1. LaScAu2 (P4/mmm): r²SCAN E_f -0.8 eV per atom
2. Ba2MgAl7 (P-4m2, tetragonal): r²SCAN E_f -0.3 eV per atom
3. NaNpF4 (I4_1/amd, tetragonal): r²SCAN+U E_f -3.8 eV per atom
4. Fe2NbGe (Fm-3m, cubic): r²SCAN E_f -0.1 eV per atom
5. La2MgCu4Si3 (P-4m2, tetragonal): r²SCAN E_f -0.5 eV per atom
6. AgNiIrF6 (P-31c, trigonal): r²SCAN+U E_f -1.7 eV per atom
7. Tl3PaSb3S8 (R-3m): r²SCAN+rVV10 E_f -0.7 eV per atom
8. Hf2Al3Ge2 (C2/m): r²SCAN E_f -0.4 eV per atom
9. Ti2FeRh (Fm-3m, cubic): r²SCAN E_f -0.5 eV per atom
10. BiHgOS (C2): r²SCAN E_f -0.7 eV per atom
11. Sr2Ag2Sn (C2/c, monoclinic): r²SCAN E_f -0.5 eV per atom
12. Sr2AgZnF8 (P-1, triclinic): r²SCAN E_f -3.0 eV per atom
13. Ag3CuF7 (Cc, monoclinic): r²SCAN+U E_f -1.4 eV per atom
14. Y4Sb3Te (Pmmm, orthorhombic): r²SCAN+rVV10 E_f -1.5 eV per atom
15. PaRuRh2H (P4/mmm, tetragonal): r²SCAN E_f -0.6 eV per atom
16. PbTm2Se4 (Pnma, orthorhombic): r²SCAN+rVV10 E_f -1.7 eV per atom